First-principles data

monoclinic HfO2 (space group No. 14), Ru-on-Hf substitution, most stable geometry for each charge state
functional: r2SCAN
remark: not checked against measurements
(-1/0) CTL above the VBM: 2.22 eV
d(E_T − E_V)/dp, 0/-1 level: 17 meV/GPa
pressure dependence of the (0/-1) level depth below E_C, d(E_C − E_T)/dP: -12 meV/GPa

4H-SiC (space group No. 186), H interstitial, total magnetic moment 0 μB for q = +1 and 1 μB for q = 0
functional: HSE06
remark: one charge is never the lowest (negative U)
(0/+1) CTL above the VBM: 2.34 eV
(0/+1) CTL below the CBM: 0.80 eV

cristobalite-like GeSe2 (space group No. 122), Zn-on-Ge substitution
functional: G₀W₀@r2SCAN + r2SCAN+rVV10 relaxation energies
remark: not converged with the cell's size; not checked against measurements
(-2/0) CTL above the VBM: 1.11 eV

tetragonal HfSiO4 (space group No. 141), Cl interstitial
functional: r2SCAN with HSE06 band edges
remark: a lower state may be missing; a charge may not be stable; the host's gap may be too narrow
(0/+1) CTL above the VBM: 2.61 eV
(0/+1) CTL below the CBM: 4.64 eV

orthorhombic HfZrO4 (space group No. 65), As-on-O substitution, occupying the 4g lattice site, which has 1 hafnium and 2 zirconium nearest neighbours at 2.10 Å on average
functional: r2SCAN with HSE06 band edges
remark: the host's gap may be too narrow; this method missed its lab check
(-1/+3) CTL above the VBM: 3.11 eV
(-1/+3) CTL below the CBM: 2.18 eV

Zn_Sn point defect in suspended monolayer 1T-SnSe2
functional: HSE06
remark: depends on the cell's size; the same atoms are lower as another defect; such values missed their lab check
(0/+1) CTL above the VBM: 0.81 eV
(0/+1) CTL below the CBM: 0.72 eV
absolute (+1/0) transition level (vacuum level = 0): -5.77 eV

ZnO, Mn-on-Zn substitution
functional: r2SCAN with HSE06 band edges
remark: less sure for a partly filled d or f shell; a charge may not be stable; an unsure finite-size correction; the host's gap may be too narrow; this method missed its lab check
(+2/+3) CTL above the VBM: 0.15 eV
(+2/+3) CTL below the CBM: 2.39 eV

GaN, As-vacancy pair (As_N–V_Ga), total magnetic moment 0 μB for q = -1 and 1 μB for q = -2
functional: r2SCAN
remark: the same atoms are lower as another defect; one charge is never the lowest (negative U); this method missed its lab check
(-2/-1) CTL above the VBM: 1.98 eV
(-2/-1) CTL below the CBM: 0.39 eV

B-Ta2O5 (space group No. 15), P-on-O substitution, 8f site, 2-fold Ta coordination, ⟨d⟩ = 1.92 Å
functional: DD-RSH-CAM
remark: this method missed its lab check
(+3/+5) CTL above the VBM: 3.93 eV
(+3/+5) CTL below the CBM: 1.72 eV
(-1/+3) CTL above the VBM: 4.52 eV
(-1/+3) CTL below the CBM: 1.13 eV

zinc blende SiGe, Ga-vacancy pair (Ga_Si–V_Si), atomically ordered alloy, net magnetization 1 μB/cell (q = -2), 0 μB/cell (q = -3)
functional: HSE06
remark: the same atoms are lower as another defect; the pair isn't bound at some charges
(-3/-2) CTL above the VBM: 1.02 eV
(-3/-2) CTL below the CBM: 0.07 eV

α-TeO2, In-on-Te substitution
functional: G₀W₀@r2SCAN + r2SCAN relaxation energies
remark: the host's gap may be too narrow; the carriers probably lie mostly on the host's atoms; not converged with the cell's size; not checked against measurements
(-3/-1) CTL above the VBM: 3.41 eV

wurtzite BeO (space group No. 186), Ni-on-Be substitution
functional: DD-RSH-CAM
remark: less sure for a partly filled d or f shell; the host's gap may be too wide; this method missed its lab check
(0/+1) CTL above the VBM: 3.08 eV
(0/+1) CTL below the CBM: 8.59 eV
(-1/0) CTL above the VBM: 8.23 eV
(-1/0) CTL below the CBM: 3.45 eV
(-2/-1) CTL above the VBM: 10.85 eV
(-2/-1) CTL below the CBM: 0.82 eV